Calculated properties

RhCuZn6 (Pmm2) by r2SCAN meta-GGA -> shortest Cu–Zn bond length 2.58 Å, minimum Zn–Zn interatomic distance 2.60 Å, shortest Rh–Zn bond length 2.62 Å